Simulation summary

Formula, Space group, Case, Functional, Remark, Result
MgCl2, Pnnm, -, r2SCAN, -, lowest zone-centre optic mode frequency (negative when imaginary) 59.38 cm⁻¹
B2 WMo, Pm-3m, -, LDA, -, D(E) averaged from about 0.2 eV below to about 0.2 eV above E_F 0.536 states/eV per atom; Fermi velocity averaged over the Fermi surface 6.268 10⁵ m/s
GaYP2, P3m1, -, PBE, without LO-TO splitting, highest-frequency Γ mode without LO–TO splitting 334 cm⁻¹
Al4AsPSb2, Pm, at 1.5 GPa, PBE, -, lattice constant a 5.841 Å; lattice constant b 4.153 Å; lattice constant c 8.336 Å; density 3.755 g/cm3; mean nearest-neighbor separation 2.471 Å; minimum first-shell distance around As 2.460 Å
TaSnSe4, P-3m1, -, SCAN, -, D(E) averaged from about 0.2 eV below to about 0.2 eV above E_F 0.327 states/eV per atom
LuLaO3, P3m1, biaxially strained by +1.2% in the (0001) plane, MACE-MPA-0 (machine-learned potential), -, lowest zone-centre optic mode frequency (negative when imaginary) 80.66 cm⁻¹
TaTiC2, R-3m, "uniaxial [1-100] strain of +1.6%, laterally clamped", SevenNet-0 (machine-learned potential), -, strain energy 3.639 meV per atom; uniaxial stress (tension positive) 6.646 GPa
ordered WS1.5Se0.5, P3m1, "biaxially strained by +1% in the (0001) plane, cell otherwise fixed", PET-OMAD-S+D3(BJ) (machine-learned potential), -, strain energy 3.300 meV per atom; ⟨σ_∥⟩ (tension positive) 3.027 GPa